{"formula": "La3Rh7Pd2", "sg": "R-3m", "xc": "r²SCAN", "free-carrier plasma frequency [eV]": 3.23, "RMS Fermi velocity [×10⁵ m/s]": 3.04, "resistivity–mean free path product (ρλ) [×10⁻¹⁶ Ω m²]": 15.8, "lowest plasma frequency ωp [eV]": 2.61, "plasma frequency along the direction where it is highest [eV]": 3.50, "ρ × λ (best axis) [×10⁻¹⁶ Ω m²]": 14.3}
{"formula": "LaPt2In3", "sg": "P6/mmm", "xc": "r²SCAN", "free-carrier plasma frequency [eV]": 5.62, "RMS Fermi velocity [×10⁵ m/s]": 7.84, "resistivity–mean free path product (ρλ) [×10⁻¹⁶ Ω m²]": 13.3, "lowest plasma frequency ωp [eV]": 5.54, "plasma frequency along the direction where it is highest [eV]": 5.77, "ρ × λ (best axis) [×10⁻¹⁶ Ω m²]": 13.0}
{"formula": "Zr2TaRh3", "sg": "Immm", "xc": "r²SCAN", "free-carrier plasma frequency [eV]": 3.57, "RMS Fermi velocity [×10⁵ m/s]": 4.65, "resistivity–mean free path product (ρλ) [×10⁻¹⁶ Ω m²]": 18.7, "lowest plasma frequency ωp [eV]": 2.11, "plasma frequency along the direction where it is highest [eV]": 4.65, "ρ × λ (best axis) [×10⁻¹⁶ Ω m²]": 11.3}
{"formula": "Y2MgAg2", "sg": "P4/mbm", "xc": "r²SCAN", "free-carrier plasma frequency [eV]": 4.05, "RMS Fermi velocity [×10⁵ m/s]": 3.77, "resistivity–mean free path product (ρλ) [×10⁻¹⁶ Ω m²]": 12.9, "lowest plasma frequency ωp [eV]": 3.94, "plasma frequency along the direction where it is highest [eV]": 4.24, "ρ × λ (best axis) [×10⁻¹⁶ Ω m²]": 10.2}
{"formula": "La2Ni3InSi4", "sg": "P-4m2", "xc": "r²SCAN", "free-carrier plasma frequency [eV]": 4.05, "RMS Fermi velocity [×10⁵ m/s]": 5.41, "resistivity–mean free path product (ρλ) [×10⁻¹⁶ Ω m²]": 17.2, "lowest plasma frequency ωp [eV]": 2.18, "plasma frequency along the direction where it is highest [eV]": 4.72, "ρ × λ (best axis) [×10⁻¹⁶ Ω m²]": 12.9}
{"formula": "Sc2ZrCu3", "sg": "Cmmm", "xc": "r²SCAN", "free-carrier plasma frequency [eV]": 3.54, "RMS Fermi velocity [×10⁵ m/s]": 3.29, "resistivity–mean free path product (ρλ) [×10⁻¹⁶ Ω m²]": 14.1, "lowest plasma frequency ωp [eV]": 3.25, "plasma frequency along the direction where it is highest [eV]": 4.03, "ρ × λ (best axis) [×10⁻¹⁶ Ω m²]": 11.7}
{"formula": "LiV3I8", "sg": "R-3m", "xc": "r2SCAN+U+rVV10", "free-carrier plasma frequency [eV]": 0.52, "RMS Fermi velocity [×10⁵ m/s]": 0.87, "resistivity–mean free path product (ρλ) [×10⁻¹⁶ Ω m²]": 166, "lowest plasma frequency ωp [eV]": 0.51, "plasma frequency along the direction where it is highest [eV]": 0.54, "ρ × λ (best axis) [×10⁻¹⁶ Ω m²]": 157}
{"formula": "Sc6GeSb2Se3", "sg": "C2/m", "xc": "r²SCAN", "free-carrier plasma frequency [eV]": 3.67, "RMS Fermi velocity [×10⁵ m/s]": 5.81, "resistivity–mean free path product (ρλ) [×10⁻¹⁶ Ω m²]": 21.8, "lowest plasma frequency ωp [eV]": 3.52, "plasma frequency along the direction where it is highest [eV]": 3.86, "ρ × λ (best axis) [×10⁻¹⁶ Ω m²]": 20.2}